Computed values

A15 V₃Co, uniaxial strain ∥ [110]: +1% by GGA-PBEsol (remark: doubtful: the average over energy may be far from the value at the Fermi level itself, and can even change the other way) => DOS within ~0.2 eV of E_F 0.775 states/eV per atom
orthorhombic TaTiIr₁₀ [Pmmm, no. 47], +2% biaxial strain parallel to (001) by r²SCAN => longest Ti–X distance (X = first-shell neighbor) 2.793 angstrom, lattice strain perpendicular to the (001) planes -1.718 %
tetragonal FeCu₂Ga₃ [P4/mmm, no. 123] by PET-OMat-S (machine-learned potential) => cell volume per atom 13.1 A^3/atom
triclinic C₂₂H₁₂O₂ [P1, no. 1] by rVV10 => harmonic mean of the directional hole effective masses 3.561 m_e